Simulation summary

We ran r²SCAN on Ba2BiF8 (Imm2) and found that its average on-site force constant of Ba is 91 N/m, its average on-site force constant of Bi is 344 N/m and its average on-site force constant of F is 75 N/m.
We ran r2SCAN+rVV10 on WTeSe (C2/m) and found that its average on-site force constant of W is 315 N/m, its average on-site force constant of Te is 132 N/m and its average on-site force constant of Se is 187 N/m.
When Cu8Ga2Al (C2/m) is calculated with r²SCAN, the average on-site force constant of Cu is 101 N/m, the average on-site force constant of Ga is 114 N/m and the average on-site force constant of Al is 122 N/m.
We ran r2SCAN+U on Ni5SnO4(BO3)2 (Pnma) and found that its average on-site force constant of Ni is 208 N/m, its average on-site force constant of Sn is 447 N/m, its average on-site force constant of B is 597 N/m and its average on-site force constant of O is 287 N/m.
When Na4OBr2 (I4/mmm) is calculated with r²SCAN, the average on-site force constant of Na is 49 N/m, the average on-site force constant of O is 121 N/m and the average on-site force constant of Br is 30 N/m.
When BaSnS3 (Pnma) is calculated with r2SCAN+rVV10, the average on-site force constant of Ba is 78 N/m, the average on-site force constant of Sn is 162 N/m and the average on-site force constant of S is 103 N/m.
When NaScS2 (R-3m) is calculated with r²SCAN, the average on-site force constant of Na is 38 N/m, the average on-site force constant of Sc is 134 N/m and the average on-site force constant of S is 111 N/m.
We ran r²SCAN on ScF3 (R-3c) and found that its average on-site force constant of Sc is 318 N/m and its average on-site force constant of F is 114 N/m.